Calculated properties

## TlCaF3 (space group R3c)
a learned potential, on slabs that it relaxed and DFT didn't results
mean surface energy of the equilibrium shape, from slabs that a learned potential relaxed and DFT didn't: 0.43 J/m²
share of the equilibrium shape on its main form of face, from slabs that a learned potential relaxed and DFT didn't: 93 %
flatness of the equilibrium shape, from slabs that a learned potential relaxed and DFT didn't: 1
elongation of the equilibrium shape, from slabs that a learned potential relaxed and DFT didn't: 1
sphericity of the equilibrium shape, from slabs that a learned potential relaxed and DFT didn't: 0.83

## GaSb doped to 10^19.3 cm⁻³ with zinc and grown at 700 °C with the anion chemical potential a fraction 0.5 of the way from the anion-poor to the anion-rich limit
Our DFT code (r2SCAN) results
log10 of the holes per cm³: 19.35
acceptor level: 0.0106 eV
log10 of the compensating charge per cm³: 12.73
supersaturation: -0.767 eV

## Li2SnS3 (space group C2/c)
HSE06+D3 results
magnetic moment: 0.0 μB per atom

## MoS2, doped with 10^18.35 cm⁻³ As, grown at 675 °C with anion share 1
VASP (PBEsol with hybrid band edges) results
remark: in holes, at the solubility limit
log10 of the doping limit per cm³: 12.59

## TiTe3 (titanium tritelluride) (space group P21/m)
rev-vdW-DF2 results
formation energy: -0.5 eV per atom

## boehmite (aluminium oxyhydroxide) (space group Cmc21)
r2SCAN+rVV10 results
density: 3.15 g/cm³
energy above competing phases: 14 meV/atom
cohesive energy: 5.48 eV/atom
observed: AlO(OH) (phase not stated): density 3.01 g/cm³

## In3SnCl5 (space group Pc)
r2SCAN+rVV10 results
formation energy: -1.0 eV per atom

## ThNF (thorium nitride fluoride) (space group R-3m)
r²SCAN results
magnetic moment: 0.0 μB per atom